Computed values

At the r2SCAN level, kesterite copper cadmium germanium sulfide shows a net spin moment of 0.00 μB per atom. According to r2SCAN+rVV10, Br2 Pb3 Te2 in C2/m has a net spin moment of 0.00 μB per atom. According to rev-vdW-DF2, Hg1 S2 Ta1 in Aem2 has a net spin moment of 0.00 μB per atom. At the PBEsol level, Br1 N3 Rb2 in I4/mmm shows a net spin moment of 0.00 μB per atom. According to r2SCAN, Be1 F8 Sr2 Zn1 in P2₁ has a net spin moment of 0.00 μB per atom. At the r2SCAN level, O5 Y2 Zr1 in P2₁/c shows a net spin moment of 0.00 μB per atom. At the r2SCAN level, Ni3GaC in Pm-3m shows a net spin moment of 0.00 μB per atom. At the PBE level, Ba1 Bi1 in P6₃/mmc shows a net spin moment of 0.00 μB per atom. According to r2SCAN, Cu1 O1 Tl1 in P2₁/m has a net spin moment of 0.00 μB per atom. At the r2SCAN level, Cd2 Ga2 Sr1 in I4/mmm shows a net spin moment of 0.00 μB per atom. At the r2SCAN level, Al1 N2 P1 in Cc shows a net spin moment of 0.00 μB per atom. According to r2SCAN+rVV10, Ba3N4 in Immm has a net spin moment of 0.03 μB per atom. At the r2SCAN+rVV10 level, CsRh2Se2 in I4/mmm (remark: the magnetic order is undecided) shows a net spin moment of 0.24 μB per atom. According to r2SCAN, F1 La2 N1 in R3̄m has a net spin moment of 0.00 μB per atom. At the r2SCAN level, H3 Li3 Pd1 in P4/nmm shows a net spin moment of 0.00 μB per atom. According to r2SCAN+rVV10, thorium titanate in C2/m has a net spin moment of 0.00 μB per atom.